Calculated properties

| Crystal | Functional | Remark | r(Hf···F) of the scissile bond in the transition structure [Å] | abs(ν<sub>imag</sub>) at the TS, rigid slab [cm-1] | Transition-state net Bader charge of the adsorbate [e] | E<sub>ZPE</sub>(TS) − E<sub>ZPE</sub>(IS) [eV] |
|---|---|---|---|---|---|---|
| Hf(NH<sub>2</sub>)(HF)F<sub>2</sub>* fragmentation step giving Hf(NH<sub>2</sub>)F<sub>2</sub>* + HF* on a HfN(100) slab with an Hf/N mixed termination | rev-vdW-DF2 | freeing the products takes more than this barrier; a reactant or product has no intact minimum | 2.60 | 47 | -0.49 | 0.00 |